Calculated properties

hexagonal Cu-Ag compound Cu₃Ag (P6₃/mmc)
functional: LDA
calculated band gap: 0.00 eV